Calculated properties

Compound; Symmetry; System; Theory; Calculated smallest direct gap [eV]; Energy relative to the unstrained cell [meV/atom]; Mean in-plane stress, positive in tension [GPa]
rhombohedral ordered In0.5Al0.5P0.75Sb0.25; R3m, rhombohedral; biaxial ε∥ = +2%, (11-20) plane; HSE; 0.823; 8.786; 2.748